DFT results

Calculations on ZrWS2Te2 [P3m1] (on the lattice of TiWS2Te2) with r2SCAN+rVV10 yield a frequency of the lowest Γ-point optical mode (negative values denote imaginary frequencies) of 24.93 cm^-1.
Calculations on Tl3GaO4Cl4 [Fmm2] with rVV10 yield an enthalpy of formation of -1.00 eV/atom.
With r2SCAN, we obtain for chalcopyrite BeSiN2 [I-42d] (under 5 GPa) a length of lattice vector a of 4.024 Å, a length of lattice vector c of 8.072 Å, a mass per unit volume of 3.308 g/cc, an average nearest-neighbour interatomic distance of 1.739 Å, a minimum first-shell coordination distance d_min of Si of 1.733 Å and a longest Si bond length in the first coordination shell of 1.733 Å. When BeSiN2 (wurtzite, P63mc) at ambient pressure is measured, the density is 3.24 g/cm³ (calculated from lattice parameters, X-ray).
Calculations on Pb2Ga2O5 [Ima2] with PBEsol yield an electron band mass of 0.29 m_0.